Calculations on the initial uptake of RuO4 after the inhibitor trimethoxy(phenyl)silane (100 Pa; a full layer wherever it stays) on clean Cu(111) compared with amorphous SiO₂ with an OH density of 4.1 nm⁻² (gas-phase precursor at a pressure of 10 Pa) with transition-state theory on rev-vdW-DF2//r²SCAN+rVV10 (no better than guessing on published processes) (remark: this method missed its lab check on sticking probabilities; first steps on ideal surfaces, not a film's selectivity; one patch of a glass that a learned potential made; the limits are for a further step that takes 1 s or no time; the slab has a lower form; this approach missed its lab check on selectivity; uptake on Cu(111) may be too high) yield a lower bound on the orders of magnitude by which uptake is faster on Cu(111) than on SiO₂ at 150 °C of 12.2, a lower bound on the orders of magnitude by which uptake is faster on Cu(111) than on SiO₂ at 250 °C of 10.7, a lower bound on the orders of magnitude by which uptake is faster on Cu(111) than on SiO₂ at 350 °C of 9.6, a maximum log10 ratio of uptake rates, Cu(111) over SiO₂, at 150 °C (upper bound) of 24.7, a maximum log10 ratio of uptake rates, Cu(111) over SiO₂, at 250 °C (upper bound) of 23.1 and a maximum log10 ratio of uptake rates, Cu(111) over SiO₂, at 350 °C (upper bound) of 21.9.